When a (11-20)-oriented trigonal SnGe2Se3 surface (P3m1) (6.0 Å slab) is calculated with DFT (PBEsol), the electron affinity is 4.2 eV.
We ran HSEsol on a (11-20)-oriented rhombohedral AlGaMgO4 surface (R3m) (6.3 Å slab) and found that its ionization energy is 7.4 eV.